First-principles data

We ran r2SCAN-D4//ωB97X-D3(BJ) on gaseous SnMe3Cl (name: chlorotrimethyltin) (remark: not checked against measurements) and found that its vertical IE is 9.45 eV, its adiabatic ionization energy is 8.87 eV, its electron affinity E(optimized neutral) − E(optimized anion) is 0.28 eV and its anion vertical electron detachment energy (VEDE) is 1.88 eV.
When the reaction C5H7O2* + NH3 → Hacac + NH2* at a full inhibitor layer of acetylacetone (enol) (bound by Hacac → C5H7O2* + ½ H2; 2.7 per nm²) on bare Cu(111) (1.48 nm² cell) is calculated with optB88-vdW//r2SCAN+rVV10 (remark: r2SCAN+rVV10 missed its lab check on layers' densities and losses; other bonds change too), the saddle-point energy relative to the isolated reactants is 0.30 eV, the ΔE, separated reactants → adsorbed products is 0.15 eV, the reaction energy including product desorption, relative to the separated reactants is 0.83 eV and the desorption energy E_des of the gas-phase product is 0.68 eV.
When (cyclopentadienyl)tris(dimethylamido)hafnium adsorbed on a full inhibitor layer of hexafluoroacetylacetone (enol) (bound by Hhfac → C5HO2F6* + ½ H2; 2.5 per nm²) on bare Ru(0001) (1.57 nm² cell) is calculated with r2SCAN+rVV10 (remark: not checked against measurements), the ΔE_ads for the molecularly adsorbed state (negative = stable) is -0.83 eV.
When V(Ga)-V(N) in wurtzite gallium nitride (P6₃mc) (q = -2) is calculated with r2SCAN (remark: such values missed their lab check, which had only other elements), the initial-state Ga 2p core-level binding-energy shift relative to the perfect crystal, averaged over 3 atoms 2.3 Å from the defect center is -0.13 eV, the initial-state Ga 2p core-level binding-energy shift relative to the perfect crystal, averaged over 6 atoms 3.3 Å from the defect center is -1.09 eV and the initial-state Ga 2p core-level binding-energy shift relative to the perfect crystal, averaged over 3 atoms 3.9 Å from the defect center is -1.10 eV.
When La3V2N6 (I4/mmm) (r2SCAN structure) is calculated with PBEsol, the ballistic conductance per unit area across the (001) plane is 0.0799 ×10¹⁵ S/m², the ballistic conductance per unit area across the (100) plane is 0.301 ×10¹⁵ S/m², the ballistic conductance per unit area across the (110) plane is 0.319 ×10¹⁵ S/m², the ballistic conductance per unit area across the (101) plane is 0.296 ×10¹⁵ S/m² and the ballistic conductance per unit area across the (111) plane is 0.316 ×10¹⁵ S/m².
When free-standing 1T-HfS₂ monolayer with As at the S site is calculated with HSE06 (remark: a further charge may be stable), the charge state with the lowest formation energy at midgap EF is -1 e, the highest thermodynamically stable charge state is 2 e and the lowest stable charge state is -1 e.
When Pᵢ diffusion in scandium trialuminide (Pm3̄m) (P2 pressure of 1 bar, dilute limit assumed, compound phases excluded) is calculated with r2SCAN+rVV10 + harmonic transition-state theory on rescaled r2SCAN geometries and vibrations (remark: not checked against measurements), the log₁₀ of the permeability Φ (atoms m⁻¹ s⁻¹) at 100 °C is -18.6, the log₁₀ of the permeability Φ (atoms m⁻¹ s⁻¹) at 400 °C is -2.3 and the log₁₀ of the permeability Φ (atoms m⁻¹ s⁻¹) at 800 °C is 5.2.
We ran ωB97M-V/SMD//B3LYP-D4 on the third intermediate in the aqueous cleavage of the Si-N bond of Si(NH2)(OH)2-NHSiH3 (a cluster model of silicon nitride) by F⁻ (3 further explicit waters, etchant at 1 mol/L, associative path; at this point: adduct) and found that its Wiberg bond index of the Si–N bond to the leaving group is 0.30, its IAO-derived charge of the silicon center is 1.82 e, its net atomic charge of the leaving N from IAO population analysis is -0.95 e and its Si-F WBO (newly formed bond) is 0.49.